DFT results

1. AuF3 (space group R-3c), 197Au Mössbauer spectrum: DFT (r2SCAN) QS(Au) -0.09 mm/s, Vzz at the Au nucleus -0.87 ×10²¹ V/m², EFG asymmetry parameter η at the Au site 0.00
2. CaMg3(CO3)4 (space group R32, No. 155), at T = 300 K: DFT (r2SCAN) intragranular κ_lat along the a axis (grain size 100 nm) 3.5 W/mK, b-axis lattice thermal conductivity of a single 100 nm grain 3.5 W/mK, lattice contribution to the thermal conductivity along c within one grain of size 100 nm 4.2 W/mK
3. PdTe4 (space group Pmna, No. 53): r2SCAN+rVV10 universal anisotropy factor AU 8.5
4. IrB3 (space group P63/mmc): DFT (r2SCAN) luminous transmittance of a 10 nm thick film 49 %